- Cs3TlF4 (R3m, No. 160): SevenNet-l3i5 (machine-learned potential) (remark: without LO-TO splitting) highest optical phonon frequency at Γ 203 cm⁻¹
- La4BiSbSe2 (P2/m, No. 10): GGA-PBEsol (remark: without LO-TO splitting) highest optical phonon frequency at Γ 160 cm⁻¹
- C6H6N2O2 (Pna2_1, No. 33), at p = 4 GPa: PET-OMat-S+D3(BJ) (machine-learned potential) (remark: without LO-TO splitting) highest optical phonon frequency at Γ 3333 cm⁻¹
- Na3AsSe3 (R3c, No. 161): SevenNet-l3i5 (machine-learned potential) (remark: without LO-TO splitting) highest optical phonon frequency at Γ 228 cm⁻¹
- Ta4Ga3Al (Pmm2, No. 25): HSE (remark: without LO-TO splitting) highest optical phonon frequency at Γ 434 cm⁻¹
- TiV5 (P-3m1): PET-OMat-S (machine-learned potential) (remark: without LO-TO splitting) highest optical phonon frequency at Γ 259 cm⁻¹
- MgSn3 (Pm-3m, No. 221): GGA-PBEsol (remark: without LO-TO splitting) highest optical phonon frequency at Γ 150 cm⁻¹
- RuRhCo2Al4 (I4/mmm, No. 139): GGA-PBEsol (remark: without LO-TO splitting) highest optical phonon frequency at Γ 416 cm⁻¹
- Ti3Pt2NiSi3 (P3m1, No. 156): PET-OMat-S (machine-learned potential) (remark: without LO-TO splitting) highest optical phonon frequency at Γ 345 cm⁻¹
- Co4Pt3 (I4/mmm, No. 139): GGA-PBEsol (remark: without LO-TO splitting) highest optical phonon frequency at Γ 274 cm⁻¹
- Ca2Al2S5 (P-3m1, No. 164): PET-MAD-S 1.6+D3(BJ) (machine-learned potential) (remark: without LO-TO splitting) highest optical phonon frequency at Γ 593 cm⁻¹
- C3S8 (P-1, No. 2), at p = 1.5 GPa: r2SCAN+D3(BJ) (remark: without LO-TO splitting) highest optical phonon frequency at Γ 1445 cm⁻¹
- Fe5Cu3 (R-3m, No. 166): EAM (force field) (remark: without LO-TO splitting) highest optical phonon frequency at Γ 274 cm⁻¹
- Mn3FeNi4 (P4/mmm, No. 123): GGA-PBEsol (remark: without LO-TO splitting) highest optical phonon frequency at Γ 279 cm⁻¹
- Nb5Mo (Cmmm): PET-OMat-S (machine-learned potential) (remark: without LO-TO splitting) highest optical phonon frequency at Γ 235 cm⁻¹
- HfGeSe4 (I4_1/a, No. 88): SevenNet-l3i5 (machine-learned potential) (remark: without LO-TO splitting) highest optical phonon frequency at Γ 217 cm⁻¹
- Y2NiZn (P4/mmm): HISS (remark: without LO-TO splitting) highest optical phonon frequency at Γ 176 cm⁻¹
- Ta2Rh3 (I4/mmm, No. 139): PET-OMat-S (machine-learned potential) (remark: without LO-TO splitting) highest optical phonon frequency at Γ 218 cm⁻¹
- B2NAs, 2D form: GGA-PBEsol (remark: without LO-TO splitting) highest optical phonon frequency at Γ 1157 cm⁻¹
- Mn3CuAl4 (Pmmm, No. 47): SevenNet-l3i5 (machine-learned potential) (remark: without LO-TO splitting) highest optical phonon frequency at Γ 369 cm⁻¹
- NbWMo2Co12 (P-6m2, No. 187): PET-OMat-S (machine-learned potential) (remark: without LO-TO splitting) highest optical phonon frequency at Γ 294 cm⁻¹
- Co2Ga2Sn (P-3m1, No. 164): HSE (remark: without LO-TO splitting) highest optical phonon frequency at Γ 268 cm⁻¹
- TiS5 (Cmcm, No. 63): MACE-MPA-0+D3(BJ) (machine-learned potential) (remark: without LO-TO splitting) highest optical phonon frequency at Γ 526 cm⁻¹
- Y2Cu2S5 (P4_2/m, No. 84): r²SCAN (remark: without LO-TO splitting) highest optical phonon frequency at Γ 336 cm⁻¹
- IrCu8 (I4/mmm): SevenNet-l3i5 (machine-learned potential) (remark: without LO-TO splitting) highest optical phonon frequency at Γ 244 cm⁻¹
- Fe2Pt3Ni2 (I4mm, No. 107): EAM (force field) (remark: doubtful: it relaxed to a cell whose proportions differ from the given one's by over 8%; without LO-TO splitting) highest optical phonon frequency at Γ 286 cm⁻¹
- Ti3Mn8Al (P3m1, No. 156): MACE-MPA-0 (machine-learned potential) (remark: without LO-TO splitting) highest optical phonon frequency at Γ 284 cm⁻¹
- Nb10Si7 (P-31m, No. 162): HSE (remark: without LO-TO splitting) highest optical phonon frequency at Γ 448 cm⁻¹
- Tl2CdGeS4 (I-42m, No. 121): GGA-PBEsol (remark: without LO-TO splitting) highest optical phonon frequency at Γ 368 cm⁻¹
- Sn3CGe2 (P-4m2): MACE-MPA-0 (machine-learned potential) (remark: without LO-TO splitting) highest optical phonon frequency at Γ 406 cm⁻¹
- MnPt3Pd (Imm2, No. 44): MACE-MPA-0 (machine-learned potential) (remark: not the ground state; without LO-TO splitting) highest optical phonon frequency at Γ 196 cm⁻¹
- Y2TaNbPb2 (P-4m2, No. 115): PET-MAD-S 1.6 (machine-learned potential) (remark: without LO-TO splitting) highest optical phonon frequency at Γ 187 cm⁻¹